Calculated properties

| Crystal | Symmetry | System | Functional | Remark | Workfunction [eV] |
|---|---|---|---|---|---|
| NpOSe (100) | P4/nmm, no. 129 | 5.7-Å-thick slab | SOGGA | doubtful | 4.30 |
| La2CrAl3 | P63/mmc | (10-10) surface, 4.9 Å film | r²SCAN+rVV10 | - | 2.87 |
| Zn6Ag3Au2 (001) | C2/m, no. 12 | 10.0-Å-thick slab | r²SCAN+SOC | - | 4.55 |
| Mn2CaNP (100) | Cmcm, no. 63 | 5.3-Å-thick slab | r2SCAN | - | 3.39 |